Simulation summary

The reaction O-H* + MoCl5 → O-MoCl4* + HCl at a full inhibitor layer of (dimethylamino)trimethylsilane (bound by SiMe3(NMe2) + H* → SiC3H9* + C2H7N; 2.0 per nm²) on OH/NH-covered β-Si₃N₄(0001), with 6.0 OH nm⁻² and 6.0 NH nm⁻² (supercell area 1.50 nm², p_gas = 10 Pa) was studied in transition-state theory on rev-vdW-DF2//r2SCAN+rVV10 (remark: not checked against measurements; from a constrained structure, not a true saddle; the slab has a lower form; with estimated vibrations), where its log10 of the site-normalized net reaction rate in s⁻¹ at 250 °C, with competing channels neglected equals -16.3, its log10 of the site-normalized net reaction rate in s⁻¹ at 400 °C, with competing channels neglected equals -12.9 and its log10 of the site-normalized net reaction rate in s⁻¹ at 550 °C, with competing channels neglected equals -10.6.
The reaction [CHO2]* + Mo(CO)6 → [CHO2]Mo(CO)5* + CO at a full inhibitor layer of HCOOH (bound by HCOOH + OH* → CHO2* + H2O; 4.1 per nm²), less one molecule per cell, on a-SiO₂ (4.1 OH/nm²) (supercell area 1.45 nm², p_gas = 10 Pa) was studied in transition-state theory on rev-vdW-DF2//r2SCAN+rVV10 (remark: not checked against measurements; from a constrained structure, not a true saddle; one patch of a glass that a learned potential made; the slab has a lower form; with estimated vibrations), where its log10 of the site-normalized net reaction rate in s⁻¹ at 150 °C, with competing channels neglected equals -10.4, its log10 of the site-normalized net reaction rate in s⁻¹ at 250 °C, with competing channels neglected equals -8.4 and its log10 of the site-normalized net reaction rate in s⁻¹ at 350 °C, with competing channels neglected equals -6.9.
The reaction Ru(EtCp)2 → C14H17Ru* + H* (by C-H scission; Ru(EtCp)2 = bis(ethylcyclopentadienyl)ruthenium) at a full inhibitor layer of trimethoxy(propyl)silane (bound by Si(nPr)(OMe)3 → SiC6H15O3* + ½ H2; 1.9 per nm²), less one molecule per cell, on pristine Ru(0001) (supercell area 1.57 nm², p_gas = 10 Pa) was studied in transition-state theory on optB88-vdW//r2SCAN+rVV10 (remark: not checked against measurements; assumes that the H is carried off; with estimated vibrations), where its log10 of the site-normalized net reaction rate in s⁻¹ at 150 °C, with competing channels neglected equals 4.2, its log10 of the site-normalized net reaction rate in s⁻¹ at 250 °C, with competing channels neglected equals 4.1 and its log10 of the site-normalized net reaction rate in s⁻¹ at 350 °C, with competing channels neglected equals 4.1.
The reaction Hf(MeCp)2Me(OMe) → Hf(MeCp)2(OMe)* + Me* (Hf(MeCp)2Me(OMe) = methoxo(methyl)bis(methylcyclopentadienyl)hafnium) at a full inhibitor layer of pyridine (bound by pyridine → C5H4N* + ½ H2; 4.7 per nm²) on pristine W(110) (supercell area 1.48 nm², p_gas = 10 Pa) was studied in transition-state theory on rev-vdW-DF2//r2SCAN+rVV10 (remark: not checked against measurements; from a constrained structure, not a true saddle; the final products' energy is unknown; with estimated vibrations), where its log10 of the site-normalized net reaction rate in s⁻¹ at 150 °C, with competing channels neglected equals -54.2, its log10 of the site-normalized net reaction rate in s⁻¹ at 250 °C, with competing channels neglected equals -44.8 and its log10 of the site-normalized net reaction rate in s⁻¹ at 350 °C, with competing channels neglected equals -38.4.
Within transition-state theory on ωB97M-V//r2SCAN+rVV10, the reaction O-[C3H7Cl2Si]* + Hf(NMe2)4 → O-Hf(NMe2)3* + [C3H7Cl2Si]NMe2* (Hf(NMe2)4 = tetrakis(dimethylamido)hafnium) at a full inhibitor layer of trichloro(propyl)silane (bound by Si(nPr)Cl3 + H* → SiC3H7Cl2* + HCl; 2.5 per nm²), less one molecule per cell, on a-HfO₂ (6.7 OH/nm²) (supercell area 1.19 nm², p_gas = 10 Pa) (remark: not checked against measurements; a by-product's leaving isn't counted; a higher saddle may lie on the way; an unconfirmed saddle; one patch of a glass that a learned potential made; the product can fall back, so it assumes a further step that takes 1 s; with estimated vibrations) is found to have a log10 of the site-normalized net reaction rate in s⁻¹ at 150 °C, with competing channels neglected of -9.5, a log10 of the site-normalized net reaction rate in s⁻¹ at 250 °C, with competing channels neglected of -11.7 and a log10 of the site-normalized net reaction rate in s⁻¹ at 350 °C, with competing channels neglected of -13.1.
Within transition-state theory on optB88-vdW//r2SCAN+rVV10, the reaction MoOF4 → MoOF3* + F* at a full inhibitor layer of bis(dimethylamino)dimethylsilane (bound by SiMe2(NMe2)2 + H* → SiC4H12N* + C2H7N; 1.8 per nm²) on amorphous Al2O3 with 7.2 OH per nm² (1.11 nm² cell, gas at 10 Pa) (remark: not checked against measurements; from a constrained structure, not a true saddle; one patch of a glass that a learned potential made; the product can fall back, so it assumes a further step that takes 1 s; the slab has a lower form; the top may be a constrained point on the way into the layer; with estimated vibrations) is found to have a log10 of the site-normalized net reaction rate in s⁻¹ at 250 °C, with competing channels neglected of -1.5, a log10 of the site-normalized net reaction rate in s⁻¹ at 400 °C, with competing channels neglected of -4.2 and a log10 of the site-normalized net reaction rate in s⁻¹ at 550 °C, with competing channels neglected of -6.0.